First-principles data

A surface Ti atom (bonded to 5 N, and to O of the adsorbate; 0.2 Å above the adsorbate-free surface's top heavy atom) beside the adsorbed product of the step Ti(OiPr)4 → Ti(OiPr)3* + OiPr* on bare TiN(100) surface (adsorbed at an areal density of 0.86/nm²) was studied in PBEsol ΔSCF on r2SCAN+rVV10 geometries (remark: its lab check passed, but had no case like this; not fully relaxed in its magnetic state; the product may have lower forms), where its Ti 2p3/2 binding energy shift relative to the substrate peak equals 0.51 eV.

Within HSE06, Pt at an interstitial site in cubic AsB (remark: a lower state may be missing; unreliable, as a larger cell changes the relaxation energy greatly; this method missed its lab check on levels) is found to have a reorganization energy for electron capture by the q = +1 defect of 0.32 eV and an average phonon energy for electron capture in charge state +1 of 34 meV.